First-principles data

RuTi (space group Pm-3m, no. 221), (110) face, 12.8 Å slab / DFT-PBEsol / average DOS within approximately ±0.2 eV of the Fermi level: 0.606 states/eV per atom
TiS2 (space group P-3m1), sheet, 2 layers / r²SCAN+rVV10 / E_vac − EF: 5.91 eV